Formula	Space group	Functional	Remark	Mixing energy relative to ZnO and CuO in the Fm-3m structure [meV/atom]
Zn3CuO4	Pm-3m	HSE06+D3(BJ)	doubtful: the cell and its end members may not have kept one structure	-2.174